Calculated properties

At the r²SCAN+rVV10//rev-vdW-DF2 level, the reaction AlH(acac)* → AlH* + acac* on Al/Ru-terminated RuAl(110) (acac: acetylacetonate) (remark: the same calculation in rev-vdW-DF2 missed its lab check; DFT didn't follow the whole path; the slab's lower magnetic state isn't used) shows an activation energy from the adsorbed reactant of 1.64 eV.
At the r²SCAN+rVV10//rev-vdW-DF2 level, the reaction Rh(CH2CHCHCH2)(Cp)* → Rh(Cp)* + CH2CHCHCH2* on Rh(211) precovered with 11.2 H per nm² (1.78 nm² cell) (remark: the same calculation in rev-vdW-DF2 missed its lab check on clean surfaces' barriers; the slab's lower magnetic state isn't used) shows an activation energy from the adsorbed reactant of 0.06 eV and a transition-state energy relative to the gas-phase reactant of -3.40 eV.
According to RPBE//rev-vdW-DF2, the reaction cyclo[C(CH3)(NCH3)N(CH3)SiH]* → cyclo[C(CH3)(NCH3)N(CH3)Si]* + H* on Ni/Si-terminated NiSi(010) (axes b < a < c) (remark: only an estimate, as no saddle converged) has an activation energy from the adsorbed reactant of 0.18 eV.
According to r²SCAN+rVV10//rev-vdW-DF2, the decomposition of adsorbed Ru(C6H6)(chd) to adsorbed Ru(C6H6) and adsorbed 1,3-cyclohexadiene on Ru(10-15) (chd: 1,3-cyclohexadiene) (remark: the same calculation in rev-vdW-DF2 missed its lab check; an adsorbate's ring lies on the surface, and has nearly left its metal; the barrier may be too low, as DFT didn't follow the whole path; DFT didn't follow the whole path) has an activation energy from the adsorbed reactant of 0.41 eV.
At the rev-vdW-DF2 level, the reaction Si3H8* → SiH3SiHSiH3* + H* on Co/Si-terminated CoSi(100) precovered with 3.2 Me-amd per nm² (1.56 nm² cell, Me-amd: N,N'-dimethylacetamidinate) (remark: this method missed its lab check on clean surfaces' barriers; it may split as it lands; the layer has a lower arrangement that the search missed; the barrier may be far too high, as the path may not begin at the reactant's lowest pose) shows an activation energy from the adsorbed reactant of 1.19 eV.
According to optB88-vdW//rev-vdW-DF2, the decomposition of CoH(PF3)4* to Co(PF3)4* + H* over silicon-terminated CoSi2(111) with preadsorbed iodine (4.7 atoms/nm²) (supercell area of 1.49 nm²) (remark: the same calculation in rev-vdW-DF2 missed its lab check on clean surfaces' barriers) has an activation energy from the adsorbed reactant of 0.67 eV, a transition-state energy relative to the gas-phase reactant of -0.01 eV and a transition-state energy relative to that on the clean surface, both referenced to the gas phase of -0.15 eV.
According to RPBE//rev-vdW-DF2, AlBrI* dissociation to AlI* + Br* on the (110) face of Al-terminated D0₂₃ (ZrAl3-type) ZrAl3 has an activation energy from the adsorbed reactant of 0.24 eV.
According to RPBE//rev-vdW-DF2, the reaction Hf(HCl)Cp(NH)Cl2* → HfCp(NH)Cl2* + HCl* on Hf/N-terminated HfN(100) (remark: an adsorbate's ring lies on the surface, and has nearly left its metal; the barrier may be far too high, as the path may not begin at the reactant's lowest pose; only an estimate, as no saddle converged; a reactant or product has no intact minimum) has an activation energy from the adsorbed reactant of 0.11 eV.
According to RPBE//rev-vdW-DF2, the reaction Ir(EtCp)(cod)* → Ir(EtCp)* + cod* on Ir(111) precovered with 5.6 NH per nm² (1.61 nm² cell, cod: 1,5-cyclooctadiene) (remark: the layer has a lower arrangement that the search missed; the search may have missed a lower arrangement of the layer; the path may rise further; only an estimate, as no saddle converged; DFT didn't follow the whole path; the reactant is unbound in this method, so this means little) has an activation energy from the adsorbed reactant of 2.36 eV.
At the optB88-vdW//rev-vdW-DF2 level, the reaction (CH3)2NNH2* → CH3N(CH2)NH2* + H* on Mo(110) precovered with 2.3 (EtCp) per nm² (1.75 nm² cell) (remark: the same calculation in rev-vdW-DF2 missed its lab check on clean surfaces' barriers) shows an activation energy from the adsorbed reactant of 0.95 eV.
At the rev-vdW-DF2 level, the reaction AlH(Me-amd)* → Al(Me-amd)* + H* on Al-terminated NiAl(100) (Me-amd: N,N'-dimethylacetamidinate) (remark: this method missed its lab check) shows an activation energy from the adsorbed reactant of 0.76 eV.
According to rev-vdW-DF2, the reaction Al(CH3CH(CH2)CH3)(acac)* → Al(CH3CH(CH2)CH3)* + acac* on Al/Cu-terminated θ-CuAl2(101) (acac: acetylacetonate) (remark: this method missed its lab check) has an activation energy from the adsorbed reactant of 1.34 eV.
According to r²SCAN+rVV10//rev-vdW-DF2, the reaction Mo((CH3)3CN)2(CH3NCH2)(N(CH3)2)* → Mo((CH3)3CN)2(N(CH3)2)* + CH3NCH2* on Si-terminated Mo5Si3(110) (remark: the same calculation in rev-vdW-DF2 missed its lab check; the barrier may be too low, as DFT didn't follow the whole path) has an activation energy from the adsorbed reactant of 0.22 eV.
At the RPBE//rev-vdW-DF2 level, the reaction SiH2Cl2* → SiH2Cl* + Cl* on Si-terminated NbSi2(10-12) precovered with 9.1 Cl per nm² (1.53 nm² cell) (remark: the surface itself rearranges; the layer rearranges into a lower form than its reference; an adsorbed state may be short-lived; it may split as it lands; the layer has a lower arrangement that the search missed; counts from the reactant's rearranged layer; the top may be too high, as its layer is in a higher form than the reactant's; the search may have missed a lower arrangement of the layer; may include a further rebuilding of the surface; only an estimate, as no saddle converged; the reactant is unbound in this method, so this means little) shows an activation energy from the adsorbed reactant of 2.96 eV.